First-principles data

DFT-PBEsol run on Al4NiMoRu2 in P4mm, no. 99 finished: frequency of the lowest Γ-point optical mode (negative values denote imaginary frequencies) = 103.9 cm⁻¹
SevenNet-0 (machine-learned potential) run on Co2ScC in P6222, no. 180 finished: frequency of the lowest Γ-point optical mode (negative values denote imaginary frequencies) = 31.46 cm⁻¹
PET-OMat-S (machine-learned potential) run on GaNiAgSc in F-43m, no. 216 finished: frequency of the lowest Γ-point optical mode (negative values denote imaginary frequencies) = 79.57 cm⁻¹
DFT-HSE06 run on SnNiCu4 in C2, no. 5 finished: frequency of the lowest Γ-point optical mode (negative values denote imaginary frequencies) = 85.60 cm⁻¹
rVV10 run on CO2 in P42/mnm, at 1 GPa finished: frequency of the lowest Γ-point optical mode (negative values denote imaginary frequencies) = 116.3 cm⁻¹
SevenNet-0 (machine-learned potential) run on Ir6FeHf in Fm-3m, no. 225 (remark: not the ground state) finished: frequency of the lowest Γ-point optical mode (negative values denote imaginary frequencies) = 35.78 cm⁻¹
MACE-MPA-0 (machine-learned potential) run on La2CrIr3P4 in P-4m2 finished: frequency of the lowest Γ-point optical mode (negative values denote imaginary frequencies) = 60.98 cm⁻¹
DFT-PBEsol run on LiBaH3 (lithium barium hydride) in Pm-3m, no. 221 finished: frequency of the lowest Γ-point optical mode (negative values denote imaginary frequencies) = 292.1 cm⁻¹, ⟨ε∞⟩ = 5.321, mean long-wavelength refractive index = 2.307, signed birefringence (nε − nω) = 0.000
rVV10 run on C7H6N4Se in P-1, no. 2 finished: frequency of the lowest Γ-point optical mode (negative values denote imaginary frequencies) = 35.88 cm⁻¹
BLYP run on IrIn2 in Fm-3m finished: frequency of the lowest Γ-point optical mode (negative values denote imaginary frequencies) = 115.0 cm⁻¹
optPBE-vdW run on MgRb2Cl2Br2 in I4/mmm, no. 139 finished: frequency of the lowest Γ-point optical mode (negative values denote imaginary frequencies) = 48.37 cm⁻¹
PET-OMat-S (machine-learned potential) run on NiFe5Cr2 in I4/mmm, no. 139 finished: frequency of the lowest Γ-point optical mode (negative values denote imaginary frequencies) = 119.8 cm⁻¹